Calculated properties

compound  symmetry  functional  result
K4Zr3Se6  R-3m  r2SCAN+rVV10  ρ_calc 4.21 g/cm^3; decomposition energy (negative if stable) 89 meV/atom; cohesive energy (E_coh) 4.36 eV per atom; total density of states (TDOS) at EF 0.48 per eV per atom
Li2AlNbO4  P6_3/mmc, no. 194  r²SCAN  ρ_calc 4.67 g/cm^3; decomposition energy (negative if stable) 10 meV/atom; cohesive energy (E_coh) 5.85 eV per atom